Calculated properties

We ran PET-MAD-S 1.6 (machine-learned potential) on geikielite (magnesium titanate) and found that its Tr(κ_L)/3 at 300 K is 11.82 W/(m K), its lattice thermal conductivity perpendicular to the c axis at 300 K is 11.86 W/(m K), its κ_L along the c axis at 300 K is 11.74 W/(m K) and its lattice thermal conductivity (κ_xx + κ_yy + κ_zz)/3 at 300 K with one isotope per element is 11.95 W/(m K). Experimentally, it has a thermal conductivity of 6.7 W/(m K) (ceramic, 298 K, 1.7% porosity) and a thermal conductivity of 7.53 W/(m K) (commercial dielectric ceramic grade). We ran r²SCAN on orthorhombic Cu2SbTe (space group #38) and found that its intrinsic resistivity at 300 K is 23 μΩ cm. We ran HSE06+D3(BJ) on hexagonal titanium ditelluride (space group #186) (remark: without LO-TO splitting) and found that its highest Γ-point phonon frequency is 317 cm^-1. When hexagonal Ca2Hg2SiGe (space group #187) is calculated with HSE, the elastic stiffness constant C33 is 56.70 GPa, the elastic stiffness constant C44 is 27.61 GPa, the Hill-averaged Poisson ratio is 0.228, the polycrystalline longitudinal sound velocity is 3.793 km/s, the transverse acoustic velocity v_T in polycrystalline form is 2.251 km/s and the elastic Debye temperature θ_D is 256.9 K. We ran HSE on trigonal CaSnF6 (space group #149) (at 8 GPa) and found that its theoretical minimum direct band gap is 8.197 eV. When monoclinic Ge7Si (space group #8) is calculated with Tersoff (force field), the cell volume per atom is 22 A^3/atom. When tetragonal AgCuTlInSe4 (space group #82) is calculated with r²SCAN, the cell volume per atom is 27 A^3/atom. We ran HSE06+D3(BJ) on trigonal Ga6Se5S (space group #156) and found that its theoretical minimum direct band gap is 1.849 eV. We ran GGA-PBEsol on monoclinic BaSrMgB2S6 (space group #8) (-2% biaxial strain in the (100) plane) and found that its cell volume per atom is 21 A^3/atom. When rhombohedral Na2PtI6 (space group #148) (-3% uniaxial strain along [11-20]) is calculated with r2SCAN+D3(BJ), the cell volume per atom is 35 A^3/atom. When tetragonal HfSn3O8 (space group #115) (-1% uniaxial strain along [001]) is calculated with GGA-PBEsol (remark: without LO-TO splitting), the highest Γ-point phonon frequency is 735 cm^-1. When rhombohedral InAl4N2P3 (space group #160) (+1% biaxial strain in the (10-10) plane) is calculated with SevenNet-l3i5 (machine-learned potential), the strain energy E_s is 1.380 meV per atom and the avg. in-plane stress (+ = tension) is 1.305 GPa. When rhombohedral HgCrF6 (space group #148) is calculated with GGA-PBEsol, the ΔH_f is -2.1 eV/atom. We ran r²SCAN on orthorhombic Hg4Se2STe (space group #38) and found that its density is 7.724 g/cc, its nearest-neighbor distance averaged over all atoms is 2.641 angstrom, its unit cell dimension a is 4.394 angstrom, its unit cell dimension b is 8.806 angstrom, its c-axis length is 12.44 angstrom and its average distance d_avg from S to the 4 nearest atoms is 2.613 angstrom. We ran LDA on trigonal TiSnPtS6 (space group #156) (on the lattice of HfSnPtS6) and found that its theoretical band-gap energy is 0.3 eV. When TaNbCSe2 (space group P3m1) is calculated with HISS, the DOS within ~0.2 eV of E_F is 0.189 states/eV per atom.